Calculated properties

Task: estimate the revPBE result for Ta3CP2 (space group R32) (remark: doubtful: it includes the strain energy of another functional's geometry).
Answer: mixing energy relative to TaP and TaC in the P-6m2 structure 177.4 meV atom⁻¹